DFT results

Formula  Case  Functional  Remark  Core-level F 1s binding energy (from the vacuum level of the adsorbate-free surface, calibrated to one measured line) [eV]
amorphous Al2O3 surface at a coverage of 7.2 OH per nm²  F atom (bonded to C, and to Al of the surface) of intact adsorbed CH2F2, surface coverage 0.90 nm⁻²  HSE06 ΔSCF on r2SCAN+rVV10 geometries  its lab check passed, but had no case like this; one small patch, and a learned potential made the glass; the surface is metastable, as it has a lower form  693.54
pristine (-111) facet of m-HfO2  F atom (bonded to Hf of the surface; accepting an H bond from O) of reacted HF (split into F (on Hf) and H (on O)), surface coverage 0.76 nm⁻²  PBEsol ΔSCF on r2SCAN+rVV10 geometries  its lab check passed, but had no case like this; other products may be lower  689.23